Within HISS, oxygen vacancy (V_O) in the vicinity of the Si4O5N2/Si(001) interface (4.7 Å into the a-Si4O5N2 from interface 1) (remark: one site in one model; one charge is only metastable; the defect moves or rebonds away from this site; its rebonding leaves an atom further out short of a bond; the same calculation in HSE06 missed its lab check) is found to have a (+2/+1) charge transition level above the Si VBM of -0.20 eV.

the S_Si–H complex near the Si(001)/Si3N4 interface (3.3 Å from interface 1 on the Si side) was studied in hybrid DFT (HSE06) (remark: one site in one model; includes a wider rearrangement of the stack; this method missed its lab check), where its (+1/0) charge transition level above the Si VBM equals 0.73 eV and its (0/-1) charge transition level above the Si VBM equals 0.90 eV.

Within HISS, Pt on Si's site with added H near the interface of SiO2 on Si(001) (3.6 Å into the Si from interface 1) (remark: one site in one model; one charge is only metastable; not checked against measurements) is found to have a (-1/-2) charge transition level above the Si VBM of 1.66 eV.

Within hybrid DFT (HSE06), a near-interface Ge vacancy in pseudomorphic Ge on Si(001) (0.7 Å into the Ge from interface 1, at a site bonded to 2 Ge + 2 Si) (remark: one site in one model; this method missed its lab check) is found to have a (-1/-2) charge transition level above the Si VBM of 1.17 eV and an EC − Et (-1/-2, Si) of -0.04 eV.

an O vacancy near the interface of HfO2/SiO2 on Si(001) (model 2) (amorphous SiO2 at its second interface with HfO2 (interface 3), 0.1 Å into the SiO2, site with 1 bonds to Hf and 1 to Si) was studied in TASK (remark: one site in one model; a nearby site is lower; a lower state of another sort isn't counted; includes a wider rearrangement of the stack; not converged with the cell's size; the same calculation in HSE06 missed its lab check), where its (+2/0) charge transition level above the Si VBM equals 0.39 eV.

Within DFT (r2SCAN), interstitial H near the Si2N2O/Si(001) interface (depth 1.3 Å in Si (interface 2), bonded to 2 Si in charge state +1 and to 1 Si in charge state -1) (remark: one site in one model; the same calculation in HSE06 missed its lab check) is found to have a (+1/-1) charge transition level above the Si VBM of 0.44 eV.

interstitial H near the interface of ZrO2/SiO2 on Si(001) (0.7 Å into a-SiO2 from interface 2 (first SiO2-ZrO2 interface), bonded to 1 O for q = +1, to 2 Zr for q = -1) was studied in hybrid DFT (HSE06) (remark: one site in one model; one charge is only metastable; the H stays a proton, with its electrons on the stack's own atoms; this method missed its lab check), where its (+1/0) charge transition level above the Si VBM equals 1.38 eV, its EC − Et (+1/0, Si) equals -0.25 eV, its Fermi level above the amorphous SiO2 VBM at which charge states +1 and 0 have equal formation energy equals 4.90 eV, its (+1/0) charge transition level below the CBM of amorphous SiO2 equals 2.58 eV, its Fermi level above the amorphous ZrO2 VBM at which charge states +1 and 0 have equal formation energy equals 4.47 eV and its (+1/0) charge transition level below the CBM of amorphous ZrO2 equals 0.60 eV.

the N_Si–H complex near the Si(001)/HfO2 interface (1.8 Å deep in Si, interface 1, top HfO2/Si(001) interface) was studied in DFT (r2SCAN) (remark: one site in one model; one charge is only metastable; includes a wider rearrangement of the stack; its depth differs with its charge; the same calculation in HSE06 missed its lab check), where its (0/-2) charge transition level above the Si VBM equals 1.04 eV.

an O vacancy near the interface of a Hf0.5Zr0.5O2 and SiO2 bilayer on Si(001), Hf0.5Zr0.5O2 outermost (0.6 Å into the amorphous SiO2 from interface 2, the first interface of SiO2 with Hf0.5Zr0.5O2, at a site bonded to 2 Si) was studied in HISS (remark: one site in one model; one charge is only metastable; the carrier is trapped on other atoms nearby; not converged with the cell's size; the same calculation in HSE06 missed its lab check), where its (+1/0) charge transition level above the Si VBM equals -1.78 eV.

Within hybrid DFT (HSE06), a Si dangling bond (backed by two Si and one O) with As in place of the Si near the interface of Al2O3 on Si(001) (0.6 Å into the Si from interface 2, the lower (001) face of Si against Al2O3) (remark: one site in one model; one charge is only metastable; this method missed its lab check) is found to have a (0/-1) charge transition level above the Si VBM of -0.05 eV.